Calculated properties

| crystal | space group | system | method | remark | total magnetization of the cell [Bohr magnetons] | maximum site-projected spin moment [Bohr magnetons] |
|---|---|---|---|---|---|---|
| Cd3Hg2Se5 | R3m | Cu substituting for Cd (site 3 of 3), 8.33% Cu | BLYP+D3 | doubtful | 0.473 | 0.124 |